Tricarbonyl(trimethylenemethane)ruthenium adsorbed on a full inhibitor layer of butyl(dimethylamino)dimethylsilane (bound by SiMe2(nBu)(NMe2) + H* → SiC6H15* + C2H7N; 2.1 per nm²), less one molecule per cell, on a-SiO$_{2}$ with an OH site density of 4.1 sites/nm² (1.45 nm² periodic slab model) was studied in rev-vdW-DF2//r2SCAN+rVV10 (remark: not checked against measurements; one patch of a glass that a learned potential made; the slab has a lower form), where its molecular adsorption energy (negative if bound) equals -0.57 eV.
Within r2SCAN + T-matrix and Boltzmann transport, Ga at the Al position (Ga$_{Al}$) in zincblende aluminum monophosphide [F-43m] (neutral, defect concentration 1 × 10²⁰ cm⁻³) (remark: this method missed its lab check) is found to have a lattice thermal conductivity κ$_{L}$ at room temperature for a boundary mean free path of 20 nm of 12.0 W/(m K), a lattice thermal conductivity κ$_{L}$ at room temperature for a boundary mean free path of 100 nm of 25.3 W/(m K) and a lattice thermal conductivity κ$_{L}$ at room temperature for a boundary mean free path of 1000 nm of 43.5 W/(m K).
polar orthorhombic (Pca21) Hf0.5Zr0.5O2 with Gd on 3.12% of the cation sites, Sc on 3.12% of the cation sites and compensating vacancies on 1.56% of the O sites (stress-free, one quasi-random Hf15Zr15GdScO63 cell) was studied in r2SCAN+rVV10 (remark: not checked against measurements), where its a-axis length equals 5.252 angstrom, its b-axis lattice parameter equals 5.047 angstrom and its lattice constant c equals 5.083 angstrom.
Within r2SCAN+rVV10, rutile-structured TiO$_{2}$ with 2 neodymium substituted for titanium and 1 missing oxygen atom per 12 formula units (most stable of the configurations tested, unstressed, P1 space group) (remark: not checked against measurements; the rutile cell is partly reconstructed; the rutile cell can't hold a distortion that may lower it) is found to have an effective number of nearest neighbors around Nd of 6.5, a maximum deviation of neodymium from its ideal crystallographic position of 0.89 angstrom and a maximum deviation of oxygen from its ideal crystallographic position of 0.99 angstrom.
an H interstitial near the interface of fully strained Al$_{0.5}$Ga$_{0.5}$N on GaN(0001) (2.4 Å into the Al0.5Ga0.5N from interface 1, the Ga face, (0001), of GaN against Al0.5Ga0.5N, bonded to 1 N at charge +1, bonded to 2 Al + 1 Ga at charge -1) was studied in HISS (remark: one site in one model; a metastable level in HSE06; the same calculation in HSE06 missed its lab check), where its defect transition level (0/-1) above E$_{V}$ of GaN equals 2.27 eV.
Within HSE06 on r2SCAN geometries, an In atom (bonded to 6 O; 3.67 Å from the defect) at an O vacancy holding one H (charge +1; as H on metal; the missing O was bonded to 2 In, 1 Ga and 1 Zn; nearest metals In at 2.1 Å, Zn at 2.2 Å, In at 2.2 Å, Ga at 2.5 Å and Zn at 3.0 Å) in amorphous phase of In-Ga-Zn-O with 2:1:1 cation stoichiometry (remark: such values missed their lab check, which had only other elements; a learned potential made the glass) is found to have a ¹¹⁵In C_Q of -274 MHz.
Within r2SCAN+rVV10, Si(111), with one Cl on each top Si atom, after adsorbing 10.4 Cl per nm² (1.15 nm² cell) (remark: a rebuilt layer, which a real surface needn't reach) is found to have a mean Bader charge before the modification, lifted surface Si bonded to 1 Cl of the added atoms of 0.27 e, a mean Bader charge of lifted surface Si bonded to 1 Cl from the added atoms, after modification of 1.01 e, an avg. d(Si–Si) of intact backbonds before modification (lifted surface Si bound to 1 added Cl) of 2.349 angstrom and a mean length after the modification step of the back bonds to silicon that remain intact, at a lifted surface silicon atom bonded to 1 of the added chlorine atoms of 2.358 angstrom.
an adlayer of CoCp on Al/Co-terminated CoAl(110) (periodic surface cell of 1.6 square nanometres) was studied in rev-vdW-DF2 (remark: not checked against measurements; a forced packing, past saturation; the program warned about an electronic state), where its E$_{f}$ per adsorbate at 5.0 nm⁻² (average, referenced to Co(s), CH$_{4}$(g) and H$_{2}$(g)) equals 5.97 eV.
CH$_{3}$ adlayer on the Si-terminated WSi$_{2}$(112) surface (tetragonal phase) (periodic surface cell of 1.24 square nanometres) was studied in optB88-vdW//rev-vdW-DF2 (remark: not checked against measurements; the surface itself rearranges), where its average adsorption energy per adsorbate at a coverage of 6.4 nm⁻² (negative if bound) equals -2.47 eV, its average adsorption energy per adsorbate at a coverage of 8.0 nm⁻² (negative if bound) equals -2.27 eV and its average adsorption energy per adsorbate at a coverage of 9.6 nm⁻² (negative if bound) equals -2.10 eV.
the gas-phase reaction Al(C2H5)2(CH3O) → Al(C2H5)(CH3O) + C2H5 was studied in a collision-limit estimate on PBE0-D3(BJ) with Lindemann falloff (remark: not checked against measurements), where its log10 of the upper limit to the rate constant in s⁻¹ at 300 °C in 100 Pa of N$_{2}$ equals -7.4.
Within RPBE on rescaled rev-vdW-DF2 geometries, Zn in place of one Si atom 4.9 Å below the Ni/Si-terminated NiSi(111) surface (axes b < a < c) (remark: the same calculation in rev-vdW-DF2 missed its lab check on pure metals) is found to have a substitutional energy of Zn at the Si site (μ_Zn and μ_Si from the pure solids) of 0.63 eV.
Within rev-vdW-DF2, Zn(Me-amd) adsorbed on Co(0001) (Me-amd: N,N'-dimethylacetamidinate) (remark: this method missed its lab check; some starts fell apart, so it may be short-lived) is found to have a formation energy relative to Zn(s), CH$_{4}$(g), NH$_{3}$(g) and H$_{2}$(g) of 3.33 eV.